Computed values

According to PBEsol, Zn3SSe2 (Immm) has a ρ_calc of 6.125 g/cm^3, a mean distance to the closest neighbouring atom of 2.550 angstrom, a lattice constant a of 3.647 angstrom, a cell length b of 5.198 angstrom, a cell parameter along the c axis of 11.05 angstrom and an average of the 6 shortest interatomic distances from the Zn site of 2.595 angstrom.
At the PBEsol level, Ni2In-type dimagnesium stannide shows a ρ_calc of 4.131 g/cm^3, a mean distance to the closest neighbouring atom of 2.960 angstrom, a lattice constant a of 5.006 angstrom, a cell parameter along the c axis of 6.197 angstrom and a mean radius of the first coordination shell around the magnesium site of 3.204 angstrom. In experiments on Mg2Sn (antifluorite, Fm-3m), the density is 3.53 g/cm³.
According to PBE, cubic lead(II) titanate (initial space group: Pm-3m) has a ρ_calc of 8.051 g/cm^3, a mean distance to the closest neighbouring atom of 2.149 angstrom, a lattice constant a of 3.969 angstrom and a shortest interatomic distance involving Pb of 2.806 angstrom. In the lab, PbTiO3 (Pm-3m) shows a = 3.96 Å (cubic perovskite). In the lab, PbTiO3 (macedonite, tetragonal, P4mm) shows a density of 7.82 g/cm³ (natural mineral).
According to PBEsol, YSn2 (Cmce) has a ρ_calc of 6.986 g/cm^3, a mean distance to the closest neighbouring atom of 3.071 angstrom, a lattice constant a of 6.150 angstrom, a cell length b of 6.205 angstrom, a cell parameter along the c axis of 16.26 angstrom and a mean radius of the first coordination shell around the tin site of 3.305 angstrom.
According to PBE, tetragonal K2Cs3Cl5 (P4/mmm) has a ρ_calc of 3.236 g/cm^3, a mean distance to the closest neighbouring atom of 3.489 angstrom, a lattice constant a of 4.056 angstrom, a cell parameter along the c axis of 20.41 angstrom and an average of the 8 shortest interatomic distances from the K site of 3.429 angstrom.
According to PBE+D3(BJ), trigonal Nb3TaTe8 (P3m1) has a ρ_calc of 8.221 g/cm^3, a mean distance to the closest neighbouring atom of 2.778 angstrom, a lattice constant a of 3.624 angstrom, a cell parameter along the c axis of 26.29 angstrom and an average of the 3 shortest interatomic distances from the Te site of 2.779 angstrom.
According to PBE, rhombohedral TaLaP2Cl2 (R-3m) has a ρ_calc of 5.389 g/cm^3, a mean distance to the closest neighbouring atom of 2.608 angstrom, a lattice constant a of 4.731 angstrom, a cell parameter along the c axis of 21.59 angstrom and an average of the 8 shortest interatomic distances from the La site of 3.057 angstrom.
At the LDA level, cubic copper(I) arsenide (I-43d) (uniaxial strain ε = -0.75% along [001]) shows a ρ_calc of 8.465 g/cm^3, a mean distance to the closest neighbouring atom of 2.374 angstrom, a shortest As–neighbor distance in the first coordination shell of 2.373 angstrom, a maximum first-shell bond length around arsenic of 2.539 angstrom and a mean transverse normal strain of 0.286 %. Experimentally, unstrained Cu3As (domeykite (α), cubic, I-43d) has a density of 7.7 g/cm³.